Simulation summary

amorphous InGaZnO4, O atom (bonded to 1 In, 1 Ga and 1 Zn; 3.82 Å from the defect) at interstitial H (charge -1; as H on metal; nearest metals Ga at 1.6 Å, Zn at 1.8 Å, Zn at 2.9 Å, Ga at 3.1 Å and Zn at 3.5 Å)
functional: LAK on r2SCAN geometries
remark: such values missed their lab check; a learned potential made the glass; usually not the lowest form at this charge; includes a lasting rearrangement of the glass; the sign means little, as η is near 1
C_Q(¹⁷O): -4.45 MHz

amorphous InZnO_x (In/Zn = 1/3), O atom (bonded to 1 In and 3 Zn; 3.05 Å from the defect) (the higher in coupling of 2 such) at an O vacancy (charge 0; the missing O was bonded to 1 In and 3 Zn; nearest metals Zn at 1.4 Å, Zn at 1.8 Å, In at 2.0 Å, Zn at 2.5 Å and Zn at 3.1 Å)
functional: HSE06 on r2SCAN geometries
remark: such values missed their lab check; a learned potential made the glass; the structure isn't a minimum in HSE06
C_Q(¹⁷O): 2.08 MHz

amorphous 1:2:1 indium-gallium-zinc oxide, O atom (neighbours Ga at 1.88 Å (which has 4 O), Ga at 1.94 Å (4 O), In at 2.16 Å (5 O), Zn at 2.29 Å (4 O); 2.33 Å from the defect) at an O vacancy (charge +2; the missing O was bonded to 2 Ga and 1 Zn; nearest metals Zn at 2.2 Å, Ga at 2.3 Å, Ga at 2.3 Å, Ga at 3.0 Å and Ga at 3.2 Å)
functional: LAK on r2SCAN geometries
remark: such values missed their lab check; a learned potential made the glass
C_Q(¹⁷O): -3.63 MHz
EFG tensor asymmetry: 0.53

amorphous 2:1:1 indium-gallium-zinc oxide, O atom (bonded to 3 In and 1 Zn; to 3 In without the defect; 3.48 Å from the defect) at interstitial H (charge -1; as a hydroxyl; nearest metals Zn at 2.5 Å, Zn at 2.6 Å, Ga at 2.7 Å, In at 2.8 Å and Ga at 3.0 Å)
functional: r2SCAN meta-GGA
remark: such values missed their lab check; a learned potential made the glass; the structure isn't a minimum in HSE06; metals trap two of the electrons, and in HSE06 such forms are almost never as stable as charge +1; includes a lasting rearrangement of the glass; the sign means little, as η is near 1
C_Q(¹⁷O): 3.29 MHz
EFG tensor asymmetry: 1

amorphous 4:2:3 indium-gallium-zinc oxide, O atom (bonded to 2 In and 1 Ga at 2.03 to 2.16 Å), pristine, quenched model 2
functional: HSE06 on r2SCAN geometries
remark: such values missed their lab check; a learned potential made the glass
C_Q(¹⁷O): 4.43 MHz

amorphous InGaO_x (In/Ga = 1/5), O atom (bonded to 1 In and 2 Ga; 2.64 Å from the defect) at an O vacancy holding one H (charge -1; as H on metal; the missing O was bonded to 3 Ga; nearest metals Ga at 1.6 Å, In at 1.8 Å, Ga at 2.1 Å, Ga at 3.1 Å and Ga at 3.4 Å)
functional: r2SCAN meta-GGA
remark: such values missed their lab check; a learned potential made the glass; metals trap two of the electrons, and in HSE06 such forms are almost never as stable as charge +1; the sign means little, as η is near 1
C_Q(¹⁷O): -5.37 MHz
EFG tensor asymmetry: 0.94

amorphous 10:1:1 indium-gallium-zinc oxide, O atom (bonded to 4 In; 3.25 Å from the defect) at interstitial H (charge +1; as a hydroxyl; nearest metals In at 2.6 Å, In at 2.6 Å, In at 3.0 Å, In at 3.1 Å and In at 3.2 Å)
functional: LAK on r2SCAN geometries
remark: such values missed their lab check; a learned potential made the glass; includes a lasting rearrangement of the glass
C_Q(¹⁷O): 3.16 MHz

amorphous GaZnO_x (Ga/Zn = 1/2), O atom (bonded to 1 Ga and 2 Zn; 3.29 Å from the defect) at an O vacancy holding one H (charge -1; as H on metal; the missing O was bonded to 4 Zn; nearest metals Zn at 1.6 Å, Zn at 1.8 Å, Zn at 1.9 Å, Zn at 2.1 Å and Zn at 2.9 Å)
functional: r2SCAN meta-GGA
remark: such values missed their lab check; a learned potential made the glass; it may ionize in a larger cell; metals trap two of the electrons, and in HSE06 such forms are almost never as stable as charge +1
C_Q(¹⁷O): -5.78 MHz
EFG tensor asymmetry: 0.86

amorphous Ga2O3, O atom (bonded to 3 Ga; 3.49 Å from the defect) at an O vacancy (charge +2; the missing O was bonded to 3 Ga; nearest metals Ga at 1.7 Å, Ga at 2.0 Å, Ga at 2.0 Å, Ga at 3.0 Å and Ga at 3.5 Å)
functional: r2SCAN meta-GGA
remark: such values missed their lab check; a learned potential made the glass; includes a lasting rearrangement of the glass
C_Q(¹⁷O): 5.81 MHz
EFG tensor asymmetry: 0.69

amorphous 2:1:2 indium-gallium-zinc oxide, O atom (bonded to 2 In, 1 Ga and 1 Zn; 2.90 Å from the defect) (the lower in coupling of 2 such) at an O vacancy holding one H (charge +1; as H on metal; the missing O was bonded to 2 In and 2 Zn; nearest metals Zn at 1.8 Å, Zn at 1.9 Å, In at 2.2 Å, In at 2.6 Å and Ga at 3.4 Å)
functional: r2SCAN meta-GGA
remark: such values missed their lab check; a learned potential made the glass; the sign means little, as η is near 1
C_Q(¹⁷O): -3.05 MHz
EFG tensor asymmetry: 0.91

amorphous 3:1:1 indium-gallium-zinc oxide, O atom (bonded to 2 In and 2 Zn; 3.58 Å from the defect) at an O vacancy (charge 0; the missing O was bonded to 1 In and 3 Zn; nearest metals In at 1.2 Å, Zn at 2.0 Å, Zn at 2.4 Å, Zn at 2.8 Å and Zn at 3.3 Å)
functional: r2SCAN meta-GGA
remark: such values missed their lab check; a learned potential made the glass
C_Q(¹⁷O): -1.88 MHz
EFG tensor asymmetry: 0.41

amorphous 2:1:3 indium-gallium-zinc oxide, O atom (bonded to 2 In and 2 Zn; 2.76 Å from the defect) at interstitial H (charge +1; as a hydroxyl; nearest metals Zn at 2.3 Å, Zn at 2.4 Å, Ga at 2.5 Å, In at 2.9 Å and In at 2.9 Å)
functional: LAK on r2SCAN geometries
remark: such values missed their lab check; a learned potential made the glass
C_Q(¹⁷O): -2.83 MHz

amorphous InGaO_x (In/Ga = 3/1), O atom (bonded to 4 Ga; 3.27 Å from the defect) at an O vacancy (charge +2; the missing O was bonded to 3 In and 1 Ga; nearest metals In at 2.2 Å, Ga at 2.3 Å, In at 2.3 Å, In at 2.8 Å and Ga at 3.1 Å)
functional: r2SCAN meta-GGA
remark: such values missed their lab check; a learned potential made the glass
C_Q(¹⁷O): -1.74 MHz
EFG tensor asymmetry: 0.35

amorphous 1:1:2 indium-gallium-zinc oxide, O atom (bonded to 1 In, 1 Ga and 2 Zn; to 1 In, 1 Ga and 1 Zn without the defect; 3.56 Å from the defect) at interstitial H (charge -1; as a hydroxyl; nearest metals Zn at 2.4 Å, Zn at 2.5 Å, Zn at 2.6 Å, In at 2.8 Å and Zn at 3.1 Å)
functional: r2SCAN meta-GGA
remark: such values missed their lab check; a learned potential made the glass; it may ionize in a larger cell; metals trap two of the electrons, and in HSE06 such forms are almost never as stable as charge +1
C_Q(¹⁷O): 1.63 MHz
EFG tensor asymmetry: 0.35

amorphous In-Zn oxide (In:Zn = 1:1), O atom (bonded to 1 In and 3 Zn at 1.98 to 2.10 Å), defect-free, quenched sample 3
functional: LAK on r2SCAN geometries
remark: such values missed their lab check; a learned potential made the glass; the sign means little, as η is near 1
C_Q(¹⁷O): -2.07 MHz

amorphous GaZnO_x (Ga/Zn = 1/1), O atom (bonded to 1 Ga and 2 Zn; 3.73 Å from the defect) at interstitial H (charge -1; as a hydroxyl; nearest metals Ga at 2.2 Å, Ga at 2.4 Å, Zn at 2.4 Å, Zn at 2.6 Å and Zn at 2.7 Å)
functional: LAK on r2SCAN geometries
remark: such values missed their lab check; a learned potential made the glass; metals trap two of the electrons, and in HSE06 such forms are almost never as stable as charge +1; includes a lasting rearrangement of the glass
C_Q(¹⁷O): 4.46 MHz